Relaxed structures from a DFT study of CO2 adsorbed on fluorinated bixbyite In2O3(111), with 3.4 bridging F per nm²

They can include metastable forms and reference structures, such as a clean host or a free molecule. Learned potentials proposed many of the starting structures, and made any amorphous part.

A slab (CF12In48O68), relaxed in r2SCAN+rVV10 with the first 43 atoms held:
129
Lattice="14.3236 0 0 -7.1618 12.4046 0 0 0 26" pbc="T T F"
F 4.151 0.143 5.001
F 12.12 3.526 5
F 5.206 8.733 5
F -0.077 6.39 5.285
F 1.662 9.144 5.285
F -1.592 9.274 5.285
O 3.451 6.006 5.653
O -3.689 6.41 5.653
O 0.231 12.391 5.653
O 8.844 3.03 5.839
O 5.36 3.228 5.839
O 7.274 6.145 5.839
O 10.521 0.148 5.889
O 2.026 3.216 5.889
O 8.93 9.039 5.889
In -1.907 5.341 6.19
In 3.485 8.084 6.189
In -1.586 11.382 6.19
In 3.672 1.929 6.34
In 7.034 1.99 6.258
In 10.812 2.217 6.339
In 9.079 5.097 6.258
In 5.365 5.315 6.258
In 6.994 8.256 6.339
In -0.003 8.269 6.433
In 1.715 5.209 6.535
In -3.512 8.311 6.535
In 1.789 11.287 6.535
In 0.351 2.24 6.654
In -5.401 10.977 6.654
In 5.042 11.591 6.654
O 1.878 0.639 6.799
O 12.827 1.309 6.797
O 6.772 10.455 6.797
O -0.246 4.362 7.107
O 3.502 10.012 7.106
O -3.265 10.432 7.107
O 5.278 0.785 7.202
O 11.001 4.179 7.202
O 5.2 7.438 7.201
O -1.668 7.31 7.318
O 1.661 7.307 7.317
O -0.001 10.191 7.318
O 7.309 2.275 8.336
O 5.492 4.965 8.342
O 8.74 5.248 8.378
O 10.535 1.854 8.532
O 3.491 2.354 8.528
O 7.471 8.195 8.592
O 1.958 4.872 8.683
O -3.914 8.259 8.738
O 1.947 11.64 8.695
O 0.292 2.006 8.818
O -5.561 11.14 8.807
O 5.246 11.657 8.821
In 2.066 0.867 9.135
In 12.528 1.355 9.138
In 6.879 10.19 9.13
In 5.419 1.309 9.208
In 10.496 4.073 9.223
In 5.591 7.075 9.213
In 0.013 4.124 9.28
In -3.575 10.334 9.282
In 3.554 10.341 9.288
In 8.742 1.195 9.438
In 7.181 4.164 9.412
In 1.803 6.928 9.446
In 3.84 4.228 9.459
In -2.022 7.389 9.473
In 0.239 10.474 9.482
In 8.921 6.983 9.629
O -0.259 6.224 9.76
O 1.877 9.035 9.78
O -1.629 9.525 9.813
O -1.934 3.395 9.907
O 5.163 9.057 9.898
O -3.257 12.39 9.909
O 6.859 0.039 10.11
O 3.779 6.419 10.106
O 10.868 5.946 10.209
O 5.609 3.067 10.394
O 8.897 3.341 10.426
O 6.989 6.071 10.491
O 7.163 10.515 11.24
O 1.66 0.954 11.274
O 12.643 0.954 11.277
O 9.101 0.775 11.432
O 0.287 3.847 11.421
O -3.969 10.235 11.402
O 3.309 4.065 11.451
O 3.596 10.684 11.481
O 9.077 7.323 11.741
O 1.535 6.99 11.766
O -1.676 7.598 11.786
O 0.332 10.185 11.842
In -0.195 5.933 11.959
In 2.091 9.107 11.968
In 5.32 9.482 12.05
In -1.89 9.636 12.048
In 14.32 0.001 12.135
In -1.7 3.036 12.071
In -3.689 12.344 12.069
In 3.438 6.054 12.293
In 0.11 12.329 12.303
In 10.842 0.168 12.434
In 8.91 2.726 12.44
In 1.886 2.891 12.411
In -3.38 6.482 12.402
In 8.749 9.306 12.414
In 5.21 3.147 12.467
In 6.97 6.41 12.603
O -1.854 5.017 12.721
O 3.789 8.152 12.711
O -1.85 11.579 12.749
O 6.973 1.99 12.85
O 5.289 5.221 12.948
O 3.64 1.829 13.008
O 10.88 2.228 12.983
O 6.871 8.466 12.961
O 8.394 4.681 13.087
F 0.036 1.871 13.303
F -5.566 11.397 13.301
F 5.482 11.514 13.3
F -3.61 8.612 13.422
F 1.939 4.801 13.526
F 1.953 11.916 13.626
C 8.924 5.521 14.006
O 10.176 5.519 14.174
O 8.112 6.346 14.494
